According to LAK on r2SCAN geometries, the pure-edge Lomer dislocation with b = a/2⟨110⟩ in InAs (#216) (Burgers vector 1/2⟨110⟩, line along ⟨110⟩, glide plane (001), core structure: 5/7 ring, dipole array with cores 21 Å apart) (remark: not checked against measurements; the cell has little or no gap, so it may not be converged; the crystal between the cell's cores is strongly sheared) has an E/L (core + elastic), As/In core average of 0.874 eV/Å.

At the r²SCAN level, the full 60° dislocation in Ge (#227) (Burgers vector 1/2⟨110⟩, line along ⟨110⟩, glide plane (111), core structure: glide set, with a 5/7 ring and its core atoms paired along the line, dipole array with cores 20 Å apart) (remark: not checked against measurements; the cell has little or no gap, so it may not be converged) shows a dislocation line energy (core + elastic) of 0.929 eV/Å.